First-principles data

Q: What does r2SCAN give for an O vacancy with added H and OH near the interface of SiO2 on the polar faces of 4H-SiC (0.9 Å into the amorphous SiO2 from interface 1, the Si face, (0001), of 4H-SiC against SiO2) (remark: one site in one model; a lower structure may be missing; the same calculation in HSE06 missed its lab check)?
A: The ε(+2/+1) − E_VBM, 4H-SiC is 0.48 eV and the ε(+1/0) − E_VBM, 4H-SiC is 1.75 eV.